Simulation summary

Task: estimate the HSE06 result for the (110) facet of MgTiIrAl intermetallic in F-43m, cubic (4.4 Å film).
Answer: computed direct band gap 0.543 eV

Task: estimate the rMS-RPBEl result for YAu2Ga2 intermetallic in I4/mmm, tetragonal.
Answer: N(E) within ~0.2 eV of E_F 0.449 states/eV per atom

Task: estimate the r²SCAN result for CoCu2In3 intermetallic in C2/m, monoclinic.
Answer: cell volume per atom 15.9 Å3/atom

Q: What does HSE06 give for the (11-20) surface of AgZnGa in P3m1 (5.8 Å film)?
A: The computed band gap is 0.00 eV.